CdMgSi [P6/mmm] by DFT (r2SCAN) -> volume 19 Å³ per atom
CoTa₃B₄ [Amm2] by DFT (r2SCAN) -> density 13.00 g/cm³, energy above competing phases 43 meV/atom, cohesive energy 7.38 eV/atom, states at Fermi level 0.31 per eV per atom
Pb₂SbBr (10-17) surface [R-3m] by DFT (r2SCAN) -> surface energy 0.2 J/m²
FeSeF₇ [R3c] by r²SCAN+U+rVV10 -> calculated least direct gap 3.65 eV
AgTlF₄ [C2/c] by derived from G0W0@HSE06 -> widening of HSE06's gap by G0W0 1.52 eV
Bi2Cu2Se5 [R-3m] by HSE06+D3 -> net moment 0.0 μB per atom
Ga₃Ru₄Cr [I4/mmm], double counting: fixed, kelvin: 600 by PBEsol+DMFT at 600 K with a fixed double counting, paramagnetic -> paramagnet's gap by DMFT 0.0 eV, mass enhancement by DMFT 1.80, electronic heat capacity coefficient γ by DMFT, per formula unit 46.9 mJ/(mol K²), paramagnet's largest lasting local moment along one axis by DMFT 1.70 μB, largest instantaneous local moment along one axis by DMFT 2.46 μB
ε-Ni₃N by r²SCAN+rVV10 -> density 8.30 g/cm³, cohesive energy 4.88 eV/atom, states at Fermi level 0.521 per eV per atom [experiment: Ni3N (hexagonal, P6322): density = 7.66 g/cm³]
La3Pd7Ge4 [C2/m] by DFT (r2SCAN) -> shear modulus 40 GPa, Young's modulus 107 GPa
Pd₃Ni₂ [I4/mmm], double counting: following, bands: r2scan, kelvin: 600 by r²SCAN+DMFT at 600 K, paramagnetic -> paramagnet's gap by DMFT 0.0 eV
Mo₇Si₃ [P-1] by DFT (r2SCAN) -> net moment 0.0 μB per atom
WBi [P4/nmm] by r²SCAN+rVV10 -> energy of formation 0.1 eV per atom
Ni₃WP₄ [P2₁/m] by r²SCAN+rVV10 -> volume 13 Å³ per atom
V₃TaAl₆O₁₆ [P-1] by hybrid DFT (HSE06) -> energy of formation -3.0 eV per atom
Cu₃BaPSe₅ [P1] by DFT (r2SCAN) -> density 5.16 g/cm³, energy above competing phases 52 meV/atom, cohesive energy 3.62 eV/atom, states at Fermi level 0.26 per eV per atom
Au₅NiCaAs₃ [Pm] by DFT (r2SCAN) -> energy of formation -0.3 eV per atom
Ti₁₀Sc₈N₂₁ [C2/m] by DFT (r2SCAN) -> shear modulus 148 GPa, Young's modulus 358 GPa
BiRhO3 [Pnma] by the RPA on formation and cohesion (on r²SCAN's orbitals) -> formation energy by the RPA -1.06 eV per atom, cohesive energy by the RPA 4.17 eV per atom
FeMnAs (10-11) surface [P-62m] by DFT (r2SCAN) -> surface energy 1.0 J/m²
Mg₂Sb₂O₇ [P-1] by DFT (r2SCAN) -> bulk modulus 148 GPa
MgLa₂O₄ [C2/m] by DFT (r2SCAN) -> net moment 0.0 μB per atom
shandite (Pb₂Ni₃S₂) by DFT (r2SCAN) -> energy of formation -0.4 eV per atom
RuMg₃O₅ [C2/m], no spin by DFT (r2SCAN) -> volume 10 Å³ per atom
PbTi₉Si₂C₆ [P6₃/mcm] by DFT (r2SCAN) -> shear modulus 127.6 GPa, Young's modulus 310 GPa